{"formula": "oxygen vacancy with incorporated hydrogen near the interface of amorphous SiO2 on amorphous InGaZnO4, model 2", "case": "depth in a-InGaZnO4 = 6.6 Å, relative to interface 1", "xc": "HSE06", "remark": "one site in one model; a nearby site is lower; a lower state of another sort isn't counted; a lower structure may be missing; the passivant doesn't stay bonded at the defect; includes a wider rearrangement of the stack; its depth differs with its charge; not checked against measurements", "binding energy (positive if bound) relative to interstitial H 5.0 Å into the amorphous InGaZnO4 (Fermi level at the VBM of amorphous InGaZnO4) [eV]": 1.90}